* Cl diffusion along the coincidence interface of Mo(110) with Ti(0001), matched at 15:14 surface cells, rotated by 0.4°, Ti strained by 1.4% and -0.6%: DFT (r2SCAN) (remark: this method missed its lab check; an idealized interface; metastable, as the host can rebuild around the defect; the defect probably lies lower away from the interface; not relaxed in its magnetic state; the interface's composition is only metastable; a lower structure of the clean boundary exists) E_m^[1-12] (Cl interstitial/interstitialcy) 1.52 eV